DFT results

According to HSE06 ΔSCF on r2SCAN+rVV10 geometries, an F atom (in C2F4; bonded to C; one of 4 alike) of reacted C2F4 (turned into C2HF4O (with OH from the slab, on Si)) on (101)-oriented α-cristobalite SiO2 with a single-silanol surface concentration of 4.9 × 10¹⁴ cm⁻² (surface concentration Γ = 0.61 nm⁻²) (remark: not checked against measurements; other products may be lower) has a core-level F 1s binding-energy shift (relative to F bonded to C in gaseous C2F4) of -2.21 eV. At the HSE06 level, aluminum on a lattice site next to platinum on a lattice site (AlSi–PtSi) in c-Si (charge 0, spin 1/2, about C1 symmetry, nucleus: Si with 4 Si at 2.35 to 2.36 Å, 3.77 Å from the atom with the most spin) shows a net spin on the atom (in its Voronoi cell) of 0.030 electrons, a net s spin on the atom (in its PAW sphere) of 0.002 electrons, a net p spin on the atom (in its PAW sphere) of 0.012 electrons and a net d spin on the atom (in its PAW sphere) of 0.001 electrons. At the ωB97M-V//ωB97X-D3(BJ) level, the gas-phase conversion of NbCl5 to Nb(NH2NH)Cl4 via protonolysis by N2H4 with release of HCl (remark: this method missed its lab check on activation energies) shows a transition-state enthalpy at 298 K (relative to the separated reactants, singlet path, step 2 of 2) of -27.3 kJ/mol. According to LAK ΔSCF on r2SCAN geometries, a Ga atom (neighbours O at 1.82, 1.84, 1.84 and 1.87 Å; nearest metal Ga at 3.08 Å) in InGaZnO4 (amorphous) (melt-quench model no. 2, without defects) (remark: not checked against measurements; a learned potential made the glass) has a core-level Ga 2p binding-energy shift (relative to its element's mean in the defect-free film) of -0.06 eV. According to HSE06-D3(BJ)//r2SCAN+rVV10, the reaction ZnH* + F* + SiH4(g) → ZnH2* + SiH3F(g) at a top Zn atom (originally bonded to 4 F and 1 O) on fluorinated wurtzite ZnO(10-10), with 11.9 F per nm² (1.34 nm² cell) (remark: not checked against measurements; a state may be metastable; the surface is metastable, as it has a lower form) has a reaction energy of the ligand's uptake of -0.47 eV. According to scalar-relativistic r2SCAN, an isolated pair of neutral As and Hg atoms (lowest electronic state found) has an energy of the next electron configuration found above the lowest (2.4 Å apart) of 0.41 eV and an energy of the next electron configuration found above the lowest (2.6 Å apart) of 0.75 eV. According to LDA, layer-ordered wurtzite AlN with Y on 8.33% of cation sites, all in every second (0001) cation layer (Al44Y4N48 supercell, zero stress) has a longitudinal sound speed along c at open circuit of 10.04 km/s. According to r2SCAN+rVV10, tetrakis(tert-butoxo)hafnium adsorbed on a full inhibitor layer of bis(dimethylamino)dimethylsilane (bound by SiMe2(NMe2)2 + H* → SiC4H12N* + C2H7N; 1.7 per nm²), less one molecule per cell, on amorphous HfO2 with 6.7 OH per 100 Å² of surface (1.19 nm² surface unit cell) (remark: not checked against measurements; crowded by its periodic images; one patch of a glass that a learned potential made) has a molecular adsorption energy (negative if bound) of -1.43 eV. According to optB88-vdW//rev-vdW-DF2, CH2CHCHCH adsorbed on the Rh(111) surface (remark: the same calculation in rev-vdW-DF2 missed its lab check) has a formation energy (against CH4(g) and H2(g)) of 2.92 eV. According to PBEsol, diffusion of the Rh self-interstitial along the Σ5 (310)[001] symmetric tilt grain boundary in CsCl-type RhAl (remark: not checked against measurements) has a segregation energy from the same defect in bulk RhAl (negative if bound) of -6.48 eV. According to RPBE//rev-vdW-DF2, CNH(ads) → NH(ads) + C(ads) on Cu(111) (remark: not checked against measurements) has a reaction energy (each species adsorbed separately) of 2.21 eV. At the r²SCAN level, Ru occupying an Al site at the coincidence-site-lattice Σ7 (321)[-111] symmetric tilt boundary in CsCl-type RuAl (a single antisite in a boundary cell of area 1.00 nm²) (remark: not checked against measurements; the host has moments that may be an artifact) shows a Rice-Wang change in the work of separation per antisite atom (negative if embrittling) (antisite atom at its most stable site on either fracture surface) of 0.17 eV, a change in the work of separation per area (antisite atom at its most stable site on either fracture surface) of 0.03 J/m² and a free-surface segregation energy from a substitutional site in bulk RuAl (negative if bound) (antisite atom at its most stable site on either fracture surface) of -0.13 eV. At the HSE06 level, cadmium incorporated on the silicon sublattice (CdSi) in beta-Si3N4 [P63/m] (net spin moment: 2 μB for charge 0, 1 μB for charge -1) (remark: the spin is unsure; such energies were too low in their lab check) shows a vertical emission energy if radiative (electron capture at charge 0) of 4.34 eV and a vertical photoionization energy (hole release from charge 0) of 1.43 eV. According to r2SCAN+rVV10, a freestanding ZrO2 membrane with (111) faces and 3 cation layers, derived from the monoclinic P21/c polymorph (in-plane lattice: relaxed, reference area: as cut, surfaces: bare) (remark: not checked against measurements) has a surface energy (mean of both faces) of 1.4 J/m2, an energy relative to the bulk monoclinic (P21/c) phase of 739.0 meV per cation and a magnitude of the difference between its faces' vacuum levels of 0.00 eV. At the optB88-vdW//rev-vdW-DF2 level, the reaction Ru(EtCp)(dmpd)* + H* → Ru(EtCp)* + Hdmpd* on Ru(0001) precovered with 5.0 H per nm² (1.59 nm² cell, Hdmpd: 2,4-dimethyl-1,3-pentadiene, dmpd: 2,4-dimethylpentadienyl) (remark: the same calculation in rev-vdW-DF2 missed its lab check on clean surfaces' barriers; the barrier may be too high, as the path starts above the reactants' lowest state; the search may have missed a lower arrangement of the layer; the barrier may be too low, as DFT didn't follow the whole path; DFT didn't follow the whole path) shows an activation barrier from the separately adsorbed reactants of 1.16 eV. At the r2SCAN+rVV10 level, polar orthorhombic (space group No. 29) HfO2 with Sn on 6.25% of cation sites and uncompensated V_O on 1.56% of the O sublattice (σ = 0, Hf30Sn2O63 SQS (one configuration), lowest path found for P reversal of 32 f.u., no constraint on the path) (remark: not checked against measurements; the path passes a structure below both polar states; the saddle is unconfirmed; a path that begins at a vacancy wasn't tried) shows a switching barrier of 65.1 meV per formula unit. According to r2SCAN ΔSCF on r2SCAN+rVV10 geometries, a surface Ni atom (bonded to 6 Al and 4 Ni, and to 2 Si of the adsorbate; 0.1 Å above the adsorbate-free surface's top heavy atom) beside intact adsorbed Si2H6 on clean NiAl(110) surface (surface concentration Γ = 1.08 nm⁻²) (remark: its lab check passed, but had no case like this; partly dissociated, with a bond stretched by over 18%) has a core-level Ni 2p3/2 binding energy (from the Fermi level, calibrated to one measured line) of 853.50 eV, a core-level Ni 2p3/2 binding-energy shift (relative to the substrate's own line) of 0.63 eV, an initial-state part of the Ni 2p3/2 shift (relative to the substrate's own line) of 0.59 eV and a final-state (screening) part of the Ni 2p3/2 shift (relative to the substrate's own line) of 0.04 eV. According to r²SCAN, interstitial Cl in Cu2O [Pn-3m] has a distance from the Cl atom to its nearest neighbour, Cu (charge 0) of 2.25 Å and a distance from the Cl atom to its nearest neighbour, Cu (charge -1) of 2.40 Å. At the rev-vdW-DF2 level, surface-bound PF on (001)-oriented, Mo/N-terminated beta-phase Mo2N (remark: some starts fell apart, so it may be short-lived) shows a net Bader charge on the adsorbate of -0.71 e, a work function change on adsorption (one adsorbate per 1.08 nm²) of 0.54 eV and a highest harmonic wavenumber of the adsorbate of 703 cm-1. At the optB88-vdW//rev-vdW-DF2 level, Al(CH3)3* on acac-precovered Al3Sc(111) (mixed Al–Sc termination, 2.5 acac ligands/nm²) (2.03 nm² cell, acac: acetylacetonate) (remark: the same calculation in rev-vdW-DF2 missed its lab check on clean surfaces; the layer rearranges into a higher form than its reference, and a lower one may exist) shows an adsorption energy (negative if bound) of -0.97 eV. According to B2GP-PLYP-D3(BJ)//ωB97X-D3(BJ), electron-impact polar dissociation of B(OH) gas to OH⁻ + B⁺ (remark: not checked against measurements) has a thermochemical threshold energy at 0 K of 13.40 eV. At the HSE06 on r2SCAN geometries level, a Ga atom (bonded to 5 O at 1.87 to 2.03 Å) in a-In–Ga–Zn–O with cation ratio In:Ga:Zn = 2:1:1 (melt-quench model no. 4, without defects) (remark: such values missed their lab check; a learned potential made the glass) shows a quadrupole coupling C_Q of ⁷¹Ga of -6.3 MHz. According to transition-state theory on r2SCAN+rVV10, MoO2Cl2 adsorbed on a full inhibitor layer of CF3C2H4SH (bound by CF3C2H4SH + OH* → C3H4SF3* + H2O; 2.7 per nm²), less one molecule per cell, on amorphous Al2O3 with 7.2 OH per 100 Å² of surface (surface cell area 1.11 nm², p = 10 Pa) (remark: not checked against measurements; one patch of a glass that a learned potential made; the slab has a lower form; with estimated vibrations) has a log10 of the equilibrium fractional coverage by the intact molecule, ignoring reactions (400 °C) of -3.9. At the PBE0-D3(BJ)//ωB97X-D3(BJ) level, the gas-phase dissociative ionization e⁻ + CF3OCHF2 → CHF2O + CF3⁺ + 2 e⁻ (parent molecule: difluoromethyl trifluoromethyl ether) shows a thermochemical threshold energy at 0 K of 13.30 eV.